formula & space group & case & observed & method & remark & result \\
\hline
CuMnGaS3 & Cm, monoclinic & - & - & DFT (r2SCAN) & - & G-modulus 28 GPa; Young's modulus (Y) 75 GPa \\
BaSr2(PO4)2 & R-3m, rhombohedral & - & - & hybrid DFT (HSE06) & - & total magnetic moment per atom 0.00 μB/atom \\
CuMnGaSe3 & I-42d & - & - & r2SCAN+rVV10 & - & G-modulus 23 GPa; Young's modulus (Y) 63 GPa \\
LuNi4As2(110) surface & P4_2/mnm, tetragonal & NM calculation & - & DFT (r2SCAN) & - & γ_surf 1.55 J/m^2 \\
Ca5Sb3O & I4/mcm & (112) surface & - & DFT (r2SCAN) & - & γ_surf 0.67 J/m^2 \\
Cs3NaPb4 & Cmcm & (021) surface, another cut & - & DFT (r2SCAN) & may be polar & γ_surf 0.19 J/m^2 \\
NbRuBe4 & F-43m, cubic & - & - & DFT (r2SCAN) & - & E_f -0.43 eV per atom \\
Tm2In3 & Fdd2 & - & - & DFT (r2SCAN) & - & volume 25.1 Å3/atom \\
KCuO2 & Cmcm, orthorhombic & - & - & DFT (r2SCAN) & - & mass per unit volume 3.24 g/cm^3; E_compound − E_competing phases -81 meV atom⁻¹; crystal binding energy relative to isolated atoms 3.77 eV per atom \\
AgSb2F12 & P-1 & - & - & hybrid DFT (HSE06) & - & calculated min. direct gap 2.92 eV; calculated energy gap including spin-orbit interaction 2.91 eV \\
Mg2Cr3TiS8 & R-3m & - & - & DFT (r2SCAN) & - & total magnetic moment per atom 0.71 μB/atom \\
Hg3ZnS4 & P-43m, cubic & gap: own, wavelength: 589, thickness: 500 & - & r2SCAN+rVV10 with independent particles and r2SCAN+rVV10's gap & - & spread in the absorption edge across light polarizations 0.00 eV; linear absorption coefficient at a wavelength of 589 nm 9.66 per μm; maximum theoretical power conversion efficiency (PCE) of a solar absorber layer 500 nm thick 9.1 %; IPA optical dielectric constant 9.09 \\
Sc2Fe3Al(10-13) surface & P6_3/mmc, hexagonal & - & - & DFT (r2SCAN) & - & γ_surf 1.86 J/m^2 \\
ZnO & - & - & cohesive energy = 174 kcal/mol & AFQMC on cohesion (with the RPA's size correction) & - & AFQMC cohesive energy 3.803 eV per atom; correlation fraction of the cohesive energy (E_coh^corr/E_coh) 40 % \\
Cs2Mg3Te4 & Ibam, orthorhombic & - & - & hybrid DFT (HSE06) & - & calculated min. direct gap 3.40 eV \\
Ba3Ir2O9 & R-3c, rhombohedral & - & - & DFT (r2SCAN) & - & mass per unit volume 7.65 g/cm^3; E_compound − E_competing phases -27 meV atom⁻¹; crystal binding energy relative to isolated atoms 5.19 eV per atom \\
BaHgO2 & R-3m, rhombohedral & - & - & DFT (r2SCAN) & - & mass per unit volume 6.44 g/cm^3; E_compound − E_competing phases -173 meV atom⁻¹; crystal binding energy relative to isolated atoms 3.81 eV per atom \\
Ca4MnO5 & C2/m, monoclinic & - & - & r2SCAN+U & - & mass per unit volume 3.72 g/cm^3; E_compound − E_competing phases 17 meV atom⁻¹ \\
Pd5P(023) surface & C2/m, monoclinic & - & - & DFT (r2SCAN) & - & γ_surf 1.43 J/m^2 \\
CoGeAs & P2_1/c, monoclinic & - & - & DFT (r2SCAN) & the magnetic order is undecided & total magnetic moment per atom 0.00 μB/atom \\
Li4Sr3P4 & Immm, orthorhombic & - & - & hybrid DFT (HSE06) & - & calculated bandgap energy 0.79 eV \\
Zn2Si2AsP3 & C2, monoclinic & - & - & DFT (r2SCAN) & - & E_f -0.37 eV per atom \\
TaSe & R-3m, rhombohedral & - & - & r2SCAN+rVV10 & - & calculated bandgap energy 0.00 eV \\
NaCuS2 & Pnnm & - & - & hybrid DFT (HSE06) & - & calculated min. direct gap 1.90 eV \\